* Hf3Ru2Zn (space group P4/mmm): r2SCAN elastic constant (C11) 333 GPa, elastic constant (C12) 100 GPa, elastic constant (C13) 115 GPa, elastic constant (C33) 251 GPa, elastic constant (C44) 89.0 GPa, elastic constant (C66) 89.0 GPa
* Ag4SbTe4 (space group C2/m): r2SCAN+rVV10 unscreened plasma energy of free electrons 2.65 eV, least unscreened plasma energy over polarisations 1.20 eV, lowest plasmon 14.25 eV, sunlight absorbed by an opaque piece 51 %, daylight through a 10 nm film 20 %, width of hyperbolic range 0.37 eV
* MgNiPd2 (space group P4/mmm): r2SCAN states at the Fermi level 0.42 per eV per atom
* HfPd6Cu5 (space group Cmmm): r2SCAN field gradient Vzz (Hf) 3.03 ×10²¹ V/m², field gradient's asymmetry (Hf) 0.98, quadrupole coupling size (Hf) 247 MHz, highest NQR line (Hf) 47.6 MHz
* SrZrNi10 (space group Pmmm): r2SCAN site moments (Sr) -0.04 μB, site moments (Zr) -0.13 μB
* CsYZnSe3 (space group Cmcm): GW (G0W0@r2SCAN) calculated band gap 3.81 eV; vs experiment: optical gap 2.41 eV (orthorhombic, (010) face)
* Mg4NiAu2 (space group R-3m): r2SCAN unscreened plasma energy of free electrons 5.20 eV, least unscreened plasma energy over polarisations 4.36 eV, lowest plasmon 9.31 eV, plasmonic quality −ε1/ε2 at 633 nm 0.80, sunlight absorbed by an opaque piece 31 %, daylight through a 10 nm film 26 %
* YRh4ZnIn2 (space group P4/mmm): r2SCAN permittivity at 633 nm (ε1) 0.61, permittivity at 633 nm (ε2) 22
* Cs2LiNbSe4 (space group Fddd): r2SCAN+rVV10 volume 34.5 Å³/atom
* La2RuPt3Si4 (space group P-4m2): r2SCAN states at Fermi level with spin-orbit coupling 0.32 per eV per atom, cohesive energy with spin-orbit coupling 5.93 eV/atom
* Mn3Br7Cl (space group P3m1): HSE06 calculated gap of one spin 4.21 eV
* LiLa3B2O8 (space group P-3m1): HSE06 calculated band gap 5.66 eV
* Na2Ag3Cd (space group R-3m): r2SCAN colour CIELAB (L*) 94, colour CIELAB (a*) -2, colour CIELAB (b*) 3, colour CIELAB (C*) 4
* Sc4PTe3 (space group Cmmm): r2SCAN mean interband ε2 from 800 to 2500 nm 13
* La2LuRhO6 (space group P21/c): r2SCAN mean electron mass 1.30 m_e
* In4Sn5 (space group C2/m): r2SCAN states at Fermi level with spin-orbit coupling 0.40 per eV per atom
* RaHoAgS3 (space group C2/m): r2SCAN+rVV10 shifted to the HSE06 gap refractive index at 589 nm (nearly perpendicular to the bc plane) 2.54, refractive index at 589 nm (at 4° from c) 2.58, refractive index at 589 nm (along b) 2.62
* Fe2O(BO3) (space group Pmc21): r2SCAN+U electron mass (along a) 3.3 m_e
* Y2Ni2Sn (space group P4/mbm), 119Sn Mössbauer spectrum: r2SCAN isomer shift against CaSnO3 or SnO2 (Sn) 1.74 mm/s, quadrupole splitting (Sn) -0.80 mm/s, field gradient Vzz (Sn) 9.66 ×10²¹ V/m², field gradient's asymmetry (Sn) 0.00
* YScCuZn (space group F-43m): r2SCAN electrons per atom (filled shells, Y 4d) 2.6, band centre from the Fermi level (filled shells, Y 4d) -1.95 eV, electrons per atom (filled shells, Sc 3d) 1.9, band centre from the Fermi level (filled shells, Sc 3d) -1.61 eV, electrons per atom (filled shells, Cu 3d) 9.7, band centre from the Fermi level (filled shells, Cu 3d) -3.12 eV
* ordered RuTe1.5Se0.5 (space group Pm): r2SCAN+rVV10 mean interband ε2 from 800 to 2500 nm 17
* La2FeSnO6 (space group R-3): r2SCAN+U mean electron mass 0.73 m_e
* Hf3MnRh2 (space group P4/mmm): r2SCAN permittivity at 633 nm (ε1) 4.4, permittivity at 633 nm (ε2) 17
* Na3CdIn3Br8 (space group R-3m): r2SCAN+rVV10 hole mass (in the ab plane) 3.0 m_e, hole mass (along c) 0.35 m_e
* SrPd6Al4 (space group P-6m2): r2SCAN nearest neighbours (Pd–Al) 2.52 Å, nearest neighbours (Sr–Pd) 3.22 Å
* SrMg14FeO16 (space group Pmmm): r2SCAN+U shifted to the HSE06 gap refractive index at 589 nm (along a) 1.81, refractive index at 589 nm (along b) 1.79, refractive index at 589 nm (along c) 1.78
* Ni3Zn2Ge (space group P-3m1): r2SCAN interband ε2 (0.5 eV) 28, interband ε2 (0.75 eV) 12, interband ε2 (1 eV) 7.3, interband ε2 (1.25 eV) 8.1, interband ε2 (1.5 eV) 10, interband ε2 (2 eV) 10
* CuH3IO6·H2O (space group P212121): HSE06 sizes of the largest moments within atomic spheres (Cu) 0.77 μB
* La5Pd5Pt2 (space group C2/m): r2SCAN absorption of a small sphere in water (400 to 700 nm) 16 μm²/μm³, absorption of a small sphere in water (700 to 1350 nm) 6.6 μm²/μm³
* C6H12N5NaO5 (space group P-1): HSE06 calculated band gap 3.81 eV
* CrPd9Bi2 (space group P4/mmm): HSE06 calculated band gap 0.00 eV
* MgMn5S8 (space group I-4m2): r2SCAN field gradient Vzz (Mg) 0.55 ×10²¹ V/m², field gradient's asymmetry (Mg) 0.11, quadrupole coupling size (Mg) 2.66 MHz, highest NQR line (Mg) 0.797 MHz